First-principles data

Task: estimate the DFT-PBEsol result for Mn3Al10 (P63/mmc).
Answer: formation energy -0.2 eV/atom

Task: estimate the DFT (LDA) result for orthorhombic Ti₃Nb₁₃ (Amm2).
Answer: density of states within about 0.4 eV of the Fermi energy 1.530 states/eV per atom

Task: estimate the SevenNet-l3i5 (machine-learned potential) result for cubic Np₄SO₃ (Pm3̄m).
Answer: bulk modulus B_0 120 GPa

Q: What does SG4 give for a (110) slab of tetragonal Sc₄Ru₃Si (P4/mmm) (6.9-Å-thick slab)?
A: The density of states within about 0.2 eV of the Fermi energy is 0.871 states/eV per atom.

Q: What does DFT (LDA) give for a (112̄0) slab of trigonal RbGaSbH (P3m1) (10.9-Å-thick slab)?
A: The ionization potential (IP) is 4.2 eV.

Q: What does DFT-r2SCAN give for Tl replacing Hg (TlHg) in tetragonal HgZnSn₂Sb₄ (I4̄) (x_Tl = 20%)?
A: The calculated E_gap (HOMO-LUMO) is 0.000 eV.

Q: What does DFT-r2SCAN give for a (001) slab of monoclinic LiPoO₂Br (P2₁/m) (21.5-Å-thick slab)?
A: The surface energy σ is 0.8 J/m^2.

Q: What does rev-vdW-DF2 give for TiMo5PtAl (Pmm2) (remark: doubtful: it includes the strain energy of another functional's geometry)?
A: The formation energy is -0.2 eV/atom.

Q: What does DFT-r2SCAN give for a neutral native B interstitial (Bᵢ) in hexagonal Co₆BSi₂ (P6̄2m) (periodic cell with 27 atoms)?
A: The maximum host-atom displacement Δr_max is 1.113 angstrom.

Q: What does SOGGA give for a neutral Al-on-Mg antisite (AlMg) (site 1 of 2) in hexagonal Mg₃AlB₈ (P6/mmm) (periodic cell with 48 atoms)?
A: The density of states within about 0.4 eV of the Fermi energy is 0.175 states/eV per atom.

Q: What does DFT-r2SCAN give for a (001) slab of monoclinic TaRh (P2/m) (18.1-Å-thick slab)?
A: The density of states within about 0.2 eV of the Fermi energy is 0.866 states/eV per atom.

Task: estimate the sX-LDA result for the (11-20) surface of MgHgI2 (R-3m) (12.3 Å film).
Answer: calculated minimum vertical band gap 1.373 eV

Q: What does DFT-r2SCAN give for tetragonal Zr₂NbBi (P4/mmm)?
A: The density of states within about 0.2 eV of the Fermi energy is 0.584 states/eV per atom and the average v_F is 4.409 10⁵ m/s.

Q: What does DFT-r2SCAN give for a (001) slab of orthorhombic IrCo₆Ni₅ (Immm) (10.4-Å-thick slab)?
A: The average distance from each atom to its closest neighbor is 2.439 angstrom, the slab thickness between the outermost nuclei is 8.668 angstrom and the shortest interatomic distance is 2.407 angstrom.

Task: estimate the DFT-HSE06 result for Zn substituting for Mn in LaYMn4Si4 (P4/mmm) (1 in 12).
Answer: density of states within about 0.4 eV of the Fermi energy 0.275 states/eV per atom, DOS spin polarization near E_F -32.97 %, net μ_spin per cell 43.78 μB and maximum site-projected spin moment 4.139 μB

Task: estimate the PET-MAD-S 1.6 (machine-learned potential) result for hexagonal La₃CSb (P6₃/mmc).
Answer: lowest zone-center optical phonon frequency (negative if imaginary) 51.95 cm^-1

Q: What does SevenNet-l3i5 (machine-learned potential) give for tetragonal Ti₅Mn₄Co (P4/mmm)?
A: The atomic volume is 13 A^3/atom.

Task: estimate the vdW-DF3-opt2 result for a neutral Cu-on-As antisite in Pd2CuAs (Fm-3m) (32-atom cell).
Answer: density of states within about 0.4 eV of the Fermi energy 0.463 states/eV per atom

Q: What does DFT-HSE06 give for a (112̄0) slab of hexagonal Ti₄GaGeN₂ (P6̄m2) (4.5-Å-thick slab)?
A: The density of states within about 0.2 eV of the Fermi energy is 0.492 states/eV per atom.

Task: estimate the DFT (LDA) result for a neutral In-on-P antisite (next to 4 Al) in InAl5P6 (C222) (24-atom cell, from the pure elements) (remark: doubtful: it includes the strain energy of another functional's geometry).
Answer: formation enthalpy 3.6 eV

Q: What does HISS give for a (100) slab of tetragonal Ba₄SbTe₂Br (I4/mmm) (6.9-Å-thick slab)?
A: The E_vac − E_CBM is 2.1 eV.

Task: estimate the DFT-r2SCAN result for a (010) slab of orthorhombic HfRuSi (Pnma) (8.1-Å-thick slab).
Answer: density of states within about 0.2 eV of the Fermi energy 0.660 states/eV per atom

Q: What does DFT-PBEsol give for a (010) slab of monoclinic SrAu₂Sn₂ (P2₁/m) (9.2-Å-thick slab) (remark: doubtful: the cells may differ in a second way, such as a distortion that only some of them made, so their differences needn't come from the stated change)?
A: The surface energy σ is 0.7 J/m^2.

Task: estimate the DFT-HSE06 result for a (110) slab of tetragonal Ir₂ZnGa (P4/mmm) (8.5-Å-thick slab).
Answer: calculated energy gap 0.0 eV